We ran hybrid DFT (HSE06) on interstitial H near the interface of orthorhombic HfO2(100) on amorphous SiO2 (6.4 Å into the amorphous SiO2 from interface 1, bonded to 1 O at charge +1, bonded to 1 Si at charge -1) (remark: one site in one model; a metastable level; the H stays a proton, with its electrons on the stack's own atoms; this method missed its lab check; includes rebonding) and found that its vertical level above valence band of orthorhombic HfO2 (charge 0 to +1) is 1.05 eV, its relaxation energy after the vertical transition (charge 0 to +1) is 3.67 eV and its mass-weighted displacement ΔQ between the charge states (+1/0) is 9.3 amu^½ Å.